{"formula": "VGe2Sb", "sg": "R3m, No. 160", "case": "+3.6% biaxial strain in the (0001) plane", "xc": "PBEsol", "volume [Å3/atom]": 20.1}
{"formula": "AlN", "sg": "P63/mmc, No. 194", "xc": "GW (G0W0@PBE)", "calculated band-gap energy [eV]": 3.26, "measured": "AlN (phase not stated): band gap 6.2 eV (298 K, second group's measurement, ±0.1 eV, optical absorption)"}
{"formula": "Al3PAs2", "sg": "P63mc, No. 186", "xc": "PBEsol", "calculated density [g/cm3]": 3.282, "average distance from each atom to its closest neighbor [angstrom]": 2.414, "unit-cell edge length a [angstrom]": 3.958, "lattice constant c [angstrom]": 19.52, "avg. NN distance at the Al site (4 neighbors) [angstrom]": 2.430}
{"formula": "ZnB2CGe", "sg": "Pmn21, No. 31", "xc": "PET-OMat-S (machine-learned potential)", "incompressibility [GPa]": 96}
{"formula": "CuCl2", "case": "free-standing 2D crystal, -1.5% uniaxial strain in its plane, at right angles to a shortest lattice vector", "xc": "PBEsol+U", "remark": "doubtful: it relaxed to a cell whose proportions differ from the given one's by over 8%", "ionization potential [eV]": 7.04}
{"formula": "CrCo10Cu4Sn5", "sg": "R-3m, No. 166", "xc": "PBE", "volume [Å3/atom]": 13.2}
{"formula": "Ba2PTaS6", "sg": "R-3, No. 148", "xc": "PET-OMat-S (machine-learned potential)", "second-order elastic constant C11 [GPa]": 66.37, "second-order elastic constant C12 [GPa]": 85.14, "second-order elastic constant C13 [GPa]": 42.72, "second-order elastic constant C33 [GPa]": 105.5, "second-order elastic constant C44 [GPa]": 9.83}
{"formula": "TaSi2", "sg": "Fddd, No. 70", "xc": "PBEsol", "near-Fermi-level density of states (DOS, window half-width ≈ 0.2 eV) [states/eV per atom]": 0.287}